| formula | space group | functional | remark | result |
|---|---|---|---|---|
| C16H20CoMo6N6O22 | P-1 | r2SCAN+rVV10 | - | m*_e (∥ layers) 4.5 m_0; electron density-of-states effective mass 3.9 m_0; conduction-band effective DOS at room temperature 1.9e+20 per cm³; separation between the lowest conduction band and the next one of the same spin 0.08 eV; E_CBM(opposite spin) − E_CBM 0.11 eV; hole effective mass m_h* 17 m_0 |
| Cs2CuC2O6 | Fdd2 | r2SCAN+U | - | shortest C–O bond length 1.26 Å; shortest Cu–O bond length 1.93 Å; shortest Cs–O bond length 3.02 Å |
| ZrPd2Zn2 | C2/m | r2SCAN meta-GGA | - | electric field gradient (EFG) V_zz at zirconium nuclei 9.59 ×10²¹ V/m²; asymmetry parameter of the electric field gradient at Zr 0.38; magnitude of C_Q(Zr) 40.8 MHz; maximum zirconium nuclear quadrupole resonance (NQR) frequency 11.9 MHz; electric field gradient (EFG) V_zz at palladium nuclei -4.31 ×10²¹ V/m²; asymmetry parameter of the electric field gradient at Pd 0.25 |
| LaRhN (lanthanum rhodium nitride) | P42/mmc | r2SCAN meta-GGA | - | avg. Im ε_inter for λ from 800 to 2500 nm 22 |
| LaGeN2 | C2/c | r2SCAN meta-GGA | - | CBM effective mass 0.58 m_0 |
| Sr3P | R-3m | r2SCAN+rVV10 | - | magnetization M 0.19 Bohr magnetons per atom |
| HfIr2Si2 (hafnium iridium silicide) | I4/mmm | r2SCAN meta-GGA | - | interband contribution to ε_2 at 3 eV 11; interband contribution to ε_2 at 5 eV 9.9 |
| CsNaMoO4·2H2O | P212121 | r2SCAN meta-GGA | - | magnitude of C_Q(Na) 1.51 MHz; maximum sodium nuclear quadrupole resonance (NQR) frequency 0.872 MHz; electric field gradient (EFG) V_zz at molybdenum nuclei 1.51 ×10²¹ V/m²; asymmetry parameter of the electric field gradient at Mo 0.93; magnitude of C_Q(Mo) 0.802 MHz; maximum molybdenum nuclear quadrupole resonance (NQR) frequency 0.214 MHz |
| BaMg2AgAu | I4mm | r2SCAN meta-GGA | metallic, and in good metals electrons carry most of the heat | electronic thermal conductivity LσT at room temperature (Wiedemann–Franz) 49 W m-1 K-1; B/G 2.60; v_l 3.23 km s⁻¹; speed of sound (transverse waves) 1.63 km s⁻¹; average acoustic velocity 1.83 km s⁻¹; Debye characteristic temperature 184 K; minimum phonon thermal conductivity 0.41 W m-1 K-1 |
| Y3BiO6 (yttrium bismuth oxide) | R-3 | r2SCAN meta-GGA | - | m_e* in the ab plane 4.3 m_0; electron m* (∥ c) 5.6 m_0 |
| CuCaSrGe2Si | Fmmm | r2SCAN meta-GGA | - | (ρλ)_max (worst transport axis) 114 ×10⁻¹⁶ Ω m² |
| Ag8SeCl6 | R-3 | r2SCAN shifted to the HSE06 gap | - | RI at 589 nm (polarization ⊥ c) 2.42; n_c(589 nm) 2.52 |